We ran optB88-vdW on CdHg₂SSeTe [Imm2, No. 44] (remark: doubtful: it includes the strain energy of another functional's geometry) and found that its enthalpy of mixing ΔH_mix from the Imm2 end members Cd₃SSeTe and Hg₃SSeTe is -14.74 meV/atom.